r²SCAN ΔSCF gives an O atom (neighbours Ga at 1.93 Å (which has 4 O), Zn at 2.00 Å (4 O), Zn at 2.04 Å (4 O), Ga at 2.14 Å (4 O); 2.56 Å from the defect) at an O vacancy holding one H (charge +1; as H on metal; the missing O was bonded to 3 Ga; nearest metals Ga at 1.9 Å, Ga at 2.4 Å, Ga at 2.8 Å, Zn at 2.9 Å and Zn at 3.4 Å) in amorphous Ga-Zn oxide (Ga:Zn = 1:1) (remark: not checked against measurements; a learned potential made the glass; without the cell's charged background, about 0.2 eV higher per unit of positive charge) an O 1s binding energy relative to the average for oxygen in the defect-free film of 0.36 eV.

HSE06-D3(BJ)//r²SCAN+rVV10 predicts that the reaction Ga(C2H5)3(g) → Ga(C2H5)2* + C2H5* (dissociative adsorption) at two atoms of one trimer (bare As and bare As) on clean (111)B surface of InAs with 2×2 reconstruction (1.92 nm² cell) (remark: r2SCAN+rVV10 missed its lab check on barriers; other bonds change too) has an energy barrier of the reverse step of 0.86 eV.